A surface O atom (bonded to H and Si, and to Ta of the adsorbate; donating an H bond to O; 0.1 Å below the adsorbate-free surface's top heavy atom) beside intact adsorbed TaF5 on am-SiO₂ with a surface OH concentration of 4.1 per nm² (coverage 0.69 per nm²) was studied in PBEsol ΔSCF on r2SCAN+rVV10 geometries (remark: its lab check passed, but had no case like this; one small patch, and a learned potential made the glass; the surface is metastable, as it has a lower form), where its O 1s XPS peak position on a binding-energy scale zeroed at the adsorbate-free surface's vacuum level and calibrated with one measured line equals 539.12 eV and its O 1s binding energy shift relative to the substrate peak equals 0.96 eV. gaseous BiMe3 (name: trimethylbismuth) was studied in ωB97M-V//ωB97X-D3(BJ), where its adiabatic ionisation potential (AIP) equals 7.96 eV. The etch step *Ga + *OH + HF(g) + HF(g) → *Ga-F + HF(g) + H2O(g) (HF turning OH into H2O, with a second HF as the proton's relay) on GaAs(110), with one OH on each top Ga and one H on each top As (1.35 nm² cell) was studied in transition-state theory on HSE06-D3(BJ)//r2SCAN+rVV10 (remark: not checked against measurements; the products lie above the transition state; the surface is metastable, as it has a lower form), where its log10 k (k in s⁻¹) at 25 °C, starting from the adsorbed state equals 8.8, its log10 k (k in s⁻¹) at 250 °C, starting from the adsorbed state equals 10.0 and its log10 k (k in s⁻¹) at 600 °C, starting from the adsorbed state equals 10.6. The band of the O-H stretch of hydrogen-bonded OH bonded to two Al (the 2nd highest in wavenumber of 3 such; one mode per cell) at the reacting site after the step O-H* + SiMe3Cl → O-SiMe3* + HCl on hydroxylated α-Al₂O₃(0001) (15.3 bridging OH/nm²) (1.4 nm² cell) was studied in r2SCAN+rVV10 (remark: not checked against measurements; the product may have lower forms), where its IR intensity per cell with the field normal to the surface equals 0.9 km/mol. Within optB88-vdW on rev-vdW-DF2 geometries, an ordered monolayer of the amine C8H19N (R-NH2 → RNH2*, R = octyl) on bare (-111)-oriented monoclinic HfO₂ surface (remark: not checked against measurements; a small difference, which magnifies errors) is found to have a reaction energy ΔE_r per molecule inserted into the monolayer (from 2.29 to 4.58 molecules/nm², negative if downhill) of -1.6 eV. *TiBr₄ + *AlH₃ → *AlH₃Br + *TiBr₃ on Al-terminated Al₃Ti(110) was studied in r2SCAN+rVV10//rev-vdW-DF2 (remark: the same calculation in rev-vdW-DF2 missed its lab check; may include the slab's own magnetism; the program warned about an electronic state), where its activation energy relative to the separately adsorbed reactants equals 0.50 eV. Within harmonic transition-state theory on RPBE//rev-vdW-DF2, the reaction Pt(PF3)3* → Pt(PF3)2* + PF3* on Si-terminated PtSi(011) (axes b < a < c) is found to have a log10 of the forward rate constant in s⁻¹ at 200 °C of 9.9, a log10 of the forward rate constant in s⁻¹ at 300 °C of 10.5, a log10 of the forward rate constant in s⁻¹ at 400 °C of 11.0 and a log10 of the reverse rate coefficient in s⁻¹ per surface site at 300 °C, for unit coverages of the reacting species of 9.3. Within ωB97M-V/SMD//B3LYP-D4, the seventh transition state in the aqueous cleavage of the Si-N bond of Si(NH2)2F-NHSiH3 (a cluster model of silicon nitride) by acid hydrolysis with H3O⁺ (6 further explicit waters, etchant at 1 mol/L, associative path; at this point: Si-N breaks) is found to have a Si-N Wiberg bond order (bond to the leaving group) of 0.07, an IAO partial charge of the central Si of 1.89 e and an intrinsic atomic orbital (IAO) charge of the departing nitrogen of -1.01 e. CH₃NC(CH₃)NCH₂ adsorbed on the (010) surface of ScSi with mixed Sc/Si termination (lattice parameters c < a < b) was studied in detailed balance with unit sticking on r2SCAN+rVV10//rev-vdW-DF2 (remark: the same calculation in rev-vdW-DF2 missed its lab check on binding energies; the program warned about an electronic state), where its lg(k_des/s⁻¹) at T = 200 °C equals -18.3, its lg(k_des/s⁻¹) at T = 300 °C equals -11.9 and its lg(k_des/s⁻¹) at T = 400 °C equals -7.4. Within harmonic transition-state theory on r2SCAN+rVV10//rev-vdW-DF2, the reaction Ti(CH3)2Cp2* → Ti(cyclo[CCHCHCHCH])(CH3)2(Cp)* + H* on Si-terminated TiSi(210) (axes b < c < a) (remark: the same calculation in rev-vdW-DF2 missed its lab check on barriers) is found to have a log10 of the forward rate constant in s⁻¹ at 200 °C of 0.9, a log10 of the forward rate constant in s⁻¹ at 300 °C of 3.0, a log10 of the forward rate constant in s⁻¹ at 400 °C of 4.4, a log10 of the reverse rate coefficient in s⁻¹ per surface site at 300 °C, for unit coverages of the reacting species of -1.7 and a log10 of the reactive uptake coefficient per gas-surface collision at T = 300 °C of -5.3. Within r2SCAN+rVV10, Ru_1 on clean RuAl(110) (remark: this method missed its lab check on metal adatoms; functionals disagree on its spin; the slab's magnetism may be an artefact) is found to have an E_ads (vs. isolated atom, negative = bound) of -5.092 eV. Within transition-state theory on rev-vdW-DF2//r2SCAN+rVV10, trimethylaluminium adsorbed on a full inhibitor layer of acetic acid (bound by AcOH → C2H3O2* + ½ H2; 6.7 per nm²), less one molecule per cell, on Cu (111), bare (1.48 nm² cell, gas at 10 Pa) (remark: not checked against measurements; the inhibitors move aside, over an unknown barrier; with estimated vibrations) is found to have a log10(θ) at adsorption-desorption equilibrium for the intact molecule, 250 °C, reactions ignored of -5.3. a free-standing (100) film of 8 cation layers cut from rutile (P42/mnm) TiO2 (bare) was studied in one-shot HSE06 on r2SCAN+rVV10 orbitals and geometries (remark: not checked against measurements; one-shot gaps come out too wide in this compound; the k-mesh can miss a band edge), where its E_ea relative to the bulk conduction-band edge (mean of both sides) equals 4.58 eV. Within ωB97M-V//ωB97X-D3(BJ), the gas-phase dissociation Mo(MeCp)(CO)2(NO)⁻ → Mo(CO)2(NO) + MeCp⁻ (remark: not checked against measurements; the double hybrid and the other functionals disagree) is found to have a ΔE_diss(0 K) of 4.30 eV. tetragonal (P42/nmc) HfO2 with Sc on 6.25% of the cation sites and compensating vacancies on 1.56% of the O sites (clamped to the polar phase's (001) plane at 0% biaxial strain, in its own lowest orientation, one quasi-random Hf30Sc2O63 cell) was studied in PBEsol (remark: not checked against measurements; the tetragonal cell is distorted, and is tetragonal only on average), where its shortest pseudocubic lattice parameter equals 5.017 Å, its intermediate axis length of the pseudocubic unit cell equals 5.074 Å and its longest cell edge in the pseudocubic setting equals 5.221 Å. Mo_Hf defect in a free-standing 1T-HfSe₂ monolayer was studied in r2SCAN+rVV10 (remark: depends on the cell's size; not checked against measurements), where its formation energy when neutral (from bcc Mo and hcp Hf) equals 3.71 eV.